compound  symmetry  case  method  remark  result
amorphous In-Ga-Zn oxide (In:Ga:Zn = 5:1:3)  -  In atom (with a share of the trapped electrons; neighbours O at 2.14, 2.17, 2.23 and 2.30 Å; nearest metal In at 2.92 Å; 1.81 Å from the defect) at an O vacancy holding one H (charge -1; as H on metal; the missing O was bonded to 4 In; nearest metals In at 1.8 Å, In at 1.9 Å, In at 2.1 Å, In at 2.8 Å and Ga at 3.7 Å)  LAK ΔSCF on r²SCAN geometries  not checked against measurements; a learned potential made the glass; it may ionize in a larger cell; metals trap two of the electrons, and in HSE06 such forms are almost never as stable as charge +1; without the cell's charged background, about 0.2 eV higher per unit of positive charge  ΔBE(In 3d) relative to the In mean in the defect-free film -0.56 eV
bixbyite In2O3  Ia-3  C on O's site next to Sn on In's site, charge 0, spin 1/2, on the In site with 6 O at a mean 2.18 Å, about C1 symmetry, nucleus: In with 5 O at 2.14 to 2.43 Å and 1 C at 2.18 Å, 2.18 Å from the atom with the most spin  PBEsol on HSE06 geometries  the isotropic part lacks core polarization  isotropic hyperfine coupling constant a_iso for ¹¹⁵In -214 MHz; axial hyperfine parameter b for indium-115 (with A∥ = a + 2b) 3.46 MHz
amorphous In-Ga-Zn oxide (In:Ga:Zn = 2:1:1)  -  In atom (bonded to 5 O and 1 H; to 6 O without the defect; 1.97 Å from the defect) at an O vacancy holding one H (charge +1; as H on metal; the missing O was bonded to 1 In, 2 Ga and 1 Zn; nearest metals Ga at 1.8 Å, Zn at 1.8 Å, In at 2.2 Å, Ga at 2.9 Å and In at 3.7 Å)  HSE06 on r²SCAN geometries  such values missed their lab check, which had only other elements; a learned potential made the glass  ¹¹⁵In nuclear quadrupole coupling constant (C_Q) 233 MHz
zinc blende Al0.75Sc0.25N with C on 2.08% of the anion sites and O on 2.08% of the anion sites  -  zero external stress, random alloy modelled by one Al36Sc12CN46O SQS  r²SCAN+rVV10  -  mean Al charge state from Bader partitioning, positive for electron loss 2.48 e; mean Sc charge state from Bader partitioning, positive for electron loss 1.87 e; mean N charge state from Bader partitioning, positive for electron loss -2.33 e; mean O charge state from Bader partitioning, positive for electron loss -1.64 e; mean C charge state from Bader partitioning, positive for electron loss -3.04 e
reaction Hf(MeCp)2(NH)* → Hf(MeCp)2N* + H* on Hf/N-terminated HfN(100)  -  -  optB88-vdW//rev-vdW-DF2  this method puts whole depositions too far uphill; an adsorbate's ring lies on the surface, and has nearly left its metal  ΔEr (each adsorbed species calculated separately) 0.14 eV
bond scission in CH3N(CH3)CH2CH* to give N(CH3)2* and CH2CH* on NiSi(010) with a mixed Ni–Si termination (axis convention b < a < c)  -  -  harmonic transition-state theory on r²SCAN+rVV10//rev-vdW-DF2  the same calculation in rev-vdW-DF2 missed its lab check on barriers  log₁₀ of the forward rate constant kf (s⁻¹) at 200 °C 5.0; log₁₀ of the forward rate constant kf (s⁻¹) at 300 °C 6.7; log₁₀ of the forward rate constant kf (s⁻¹) at 400 °C 7.8; log10 of the site-normalized backward rate constant in s⁻¹ at unit coverages, 300 °C -0.1
clean Si(001)-(2×1) apart from the reaction site  -  reaction SiH2Cl* → SiH2* + Cl* (decomposition of an adsorbed fragment; the group's Cl moves to a surface Si atom that is three or more bonds from its site, and its Si atom bonds to a surface Si atom that is two bonds from its site) at the two atoms of one dimer (Si-SiH2Cl and Ge-Cl), A = 2.36 nm² per surface cell  rev-vdW-DF2//r²SCAN+rVV10  not checked against measurements; a state with two lone dangling bonds may have a lower, spin-polarized form; the reference surface relaxed to a lower form  E_rxn -0.26 eV
gas-phase dissociation Co(CO)2(NO)(SMe2)⁺ → Co(CO)2(NO) + Me2S⁺  -  -  ωB97M-V//ωB97X-D3(BJ)  not checked against measurements; spin-contaminated  dissociation energy at 0 K 2.91 eV
clean Mo(110)  -  band of the rock of CH3 bonded to N (the highest in wavenumber of 4 such; one mode per cell) at the reacting site before the step NMe2* → MeN=CH2* + H* (earlier: NMe2 is adsorbed alone), in-plane cell area of 1.1 nm²  DFT-PBEsol  such values missed their lab check in r2SCAN+rVV10  ν̃_harm 1147 cm-1
a-InZnO (In:Zn = 2:1)  -  O atom (neighbours In at 2.09 Å (which has 4 O), In at 2.15 Å (5 O), In at 2.20 Å (4 O); 2.6 Å from the defect) at an O vacancy with one H 2.6 Å away (charge 0; as H on metal; the missing O was bonded to 3 In and 1 Zn; the metals nearest to the vacant site are In at 1.8 Å, Zn at 1.9 Å, In at 2.2 Å, In at 2.7 Å and In at 3.4 Å)  DFT-r2SCAN  not checked against measurements; a learned potential made the glass; the structure isn't a minimum in HSE06; it may ionize in a larger cell; this form is never the stable one in HSE06  Fermi contact coupling A_iso of ¹⁷O -33.2 MHz; principal ¹⁷O hyperfine coupling constant of smallest magnitude -23.4 MHz; principal value of A(¹⁷O) with the second-largest magnitude -23.7 MHz; ¹⁷O hyperfine tensor eigenvalue of greatest magnitude -52.4 MHz
ZnSnO3 glass  -  reaction Zn-O + H2 → Zn-H + H-O of one molecule with one Zn-O bond, single site picked for low TS energy, d(Zn–O) = 2.07 Å, attacked Zn coordination 4 O, leaving O coordination 3 Zn + 1 Sn, angles to the bond at that O = 97°, 111°, 125°  rev-vdW-DF2 on r²SCAN+rVV10 geometries  not checked against measurements; a learned potential made the glass; other bonds change too; the search is unsure in glasses with a metal; includes a lasting rearrangement of the glass  initial-state energy (molecule next to the bond) referenced to the free gas and the bare glass 0.58 eV
monoclinic ScAl7N8  Cm  Nb-on-Al substitution (NbAl), ordered-alloy cell, site 2a, N coordination number 4, mean interatomic distance to these N atoms 1.91 Å  r²SCAN with HSE06 band edges  a charge may not be stable  lowest value of q among the stable charge states -2 e
the reaction SiH2I2* → SiH2I* + I* on Co/Si-terminated CoSi(100) precovered with 0.6 iPr-dad per nm²  -  1.56 nm² cell, iPr-dad: 1,4-diisopropyl-1,4-diazabutadiene  harmonic transition-state theory on r²SCAN+rVV10//rev-vdW-DF2  the same calculation in rev-vdW-DF2 missed its lab check on clean surfaces' barriers; an adsorbed state may be short-lived; it may split as it lands; the slab's lower magnetic state isn't used  log₁₀ of the forward rate constant kf (s⁻¹) at 200 °C 11.8; log₁₀ of the forward rate constant kf (s⁻¹) at 300 °C 12.0; log₁₀ of the forward rate constant kf (s⁻¹) at 400 °C 12.2
free-standing rutile (P42/mnm) GeO2(100) slab with 6 cation layers  -  2 by 2 cell, each surface having taken up 3 H2O for every 51 Å²  r²SCAN+rVV10  not checked against measurements  percentage change from bulk in the separation of cation layers 1 and 2 (labelled from the surface inwards, mean of upper and lower faces) 0.6 %; percentage change from bulk in the separation of cation layers 2 and 3 (labelled from the surface inwards, mean of upper and lower faces) 0.3 %; percentage change from bulk in the separation of cation layers 3 and 4 (labelled from the surface inwards, mean of upper and lower faces) 0.2 %
GaN  -  vacancy–Be defect pair (VN–BeGa), spin-polarized, total moment 1 μB at charge state +1 and 0 μB at charge state 0  DD-r²SCAN + one-dimensional multiphonon theory with HSE06 coupling  one charge is never the lowest (negative U); from an extrapolated curve; other routes probably dominate; such values missed their lab check badly, and real capture can be far faster  σp(T = 300 K) for direct multiphonon capture of a hole at a defect of charge 0 4.5e-17 cm²
amorphous Ga-Zn oxide (Ga:Zn = 1:2)  -  Zn atom (bonded to 4 O at 1.90 to 2.02 Å), defect-free, quenched sample 6  DFT-r2SCAN  such values missed their lab check; a learned potential made the glass  zinc-67 quadrupolar coupling C_Q 30.5 MHz; asymmetry parameter of the nuclear quadrupole interaction 0.35
reaction Ti(N(CH3)2)4* → Ti(CH3NCH2)(N(CH3)2)3* + H* on Si-terminated C54-TiSi2(111) precovered with 7.7 CH3 per nm²  -  in-plane cell area 1.82 nm²  harmonic transition-state theory on rev-vdW-DF2  this method missed its lab check on clean surfaces' barriers; the surface itself rearranges; may be too fast, as any rise to the separated fragments isn't counted  log₁₀ of the forward rate constant kf (s⁻¹) at 200 °C -5.5; log₁₀ of the forward rate constant kf (s⁻¹) at 300 °C -2.5; log₁₀ of the forward rate constant kf (s⁻¹) at 400 °C -0.4; log10 of the reactive sticking probability at 300 °C, assuming no blocking by the layer -16.6
O interstitial near the amorphous Al2O3/amorphous In3GaZn2O8 interface  -  depth of 1.3 Å in amorphous Al2O3 from interface 1, 2 O neighbor(s) in charge state +2, 3 Al neighbor(s) in charge state -2, EF = E_VBM of a-In3GaZn2O8, referenced to molecular O2  DFT-r2SCAN  one site in one model; the defect moves or rebonds away from this site; its depth differs with its charge; not checked against measurements  E^f (q = -1) 2.30 eV; E^f (q = -2) 2.88 eV
dissociation of adsorbed Ni(CH2CHCH2)2 into adsorbed Ni(CH2CHCH2)(CH2CHCH) and H on the I-covered, Si-terminated NiSi2(111) surface (5.2 I nm⁻²)  -  in-plane cell area 1.15 nm²  harmonic transition-state theory on RPBE//rev-vdW-DF2  may be too fast, as any rise to the separated fragments isn't counted; the reactant is unbound in this method, so this means little  log₁₀ of the forward rate constant kf (s⁻¹) at 200 °C 4.8; log₁₀ of the forward rate constant kf (s⁻¹) at 300 °C 6.2; log₁₀ of the forward rate constant kf (s⁻¹) at 400 °C 7.3
gaseous GeF(hmds)  -  name: (bis(trimethylsilyl)amido)fluorogermanium  ωB97M-V//ωB97X-D3(BJ)  not checked against measurements  IE_v 9.20 eV; adiabatic IP 8.40 eV; electron affinity at the fixed neutral geometry 0.19 eV; electron affinity (adiabatic) 0.65 eV; vertical detachment energy of the anion 1.18 eV
scission of the Si-N bond of Si(NH2)3-NH2 (a Si3N4 model cluster) by OH⁻ in aqueous solution  -  associative pathway, 6 additional explicit waters, etchant concentration 1 mol/L  ωB97M-V/C-PCM//B3LYP-D4  this method missed its lab check  Gibbs energy change ΔG for forming the prereaction complex from the separated reactants at 25 °C 30.3 kJ mol⁻¹; first transition-state free energy referenced to the reactants at infinite separation (silicon–oxygen bond formation, 25 °C) 71.0 kJ mol⁻¹; Gibbs energy change from the separated reactants to the first intermediate (adduct) at 25 °C 43.0 kJ mol⁻¹; Gibbs free energy of the second intermediate (adduct) relative to the separated reactants at 25 °C 16.9 kJ mol⁻¹; ΔG(INT3, adduct) vs. separated reactants at 25 °C 27.7 kJ mol⁻¹; Gibbs free energy change from the separated reactants to the product complex at 25 °C -39.1 kJ mol⁻¹
AlN  -  O–O defect pair (ON–ON), charge -1, spin 1/2, about C1 symmetry, nucleus: Al with 1 O at 1.91 Å and 3 N at 1.93 to 1.98 Å, with the most spin  r²SCAN on HSE06 geometries  this charge is never the stable one; the isotropic part lacks core polarization  ²⁷Al isotropic hyperfine coupling constant 214 MHz; ²⁷Al anisotropic hyperfine constant b (A∥ = a + 2b) 15.6 MHz
ZrO2(001) (monoclinic phase, bare surface)  -  etch step ClF3(g) → ClF (near the surface, with no covalent bond to it) + 2 F (each on 2 Zr), with the surface's O-Zr and O-O formed (ClF3 breaking its Cl-F bond), surface area of 1.07 nm² per cell  r²SCAN+rVV10  not checked against measurements; other bonds change too; the surface is metastable, as it has a lower form  product energy with respect to the separated reactants -4.32 eV
transition state for the gas-phase addition reaction CrO2Cl2 + BCl3 → CrO(BCl2O)Cl3  -  step 2 of 2 on the singlet surface  ωB97X-D3(BJ)  -  d(B–Cl) for the bond broken by the reaction 2.26 Å; MBO(B–Cl) for the bond broken during the reaction 0.42; Cr-Cl bond distance (bond that forms during the reaction) 2.32 Å; Mayer bond order of the Cr–Cl bond formed in the reaction 0.90; B-O bond distance (bond that forms during the reaction) 1.43 Å; Mayer bond order of the B–O bond formed in the reaction 0.96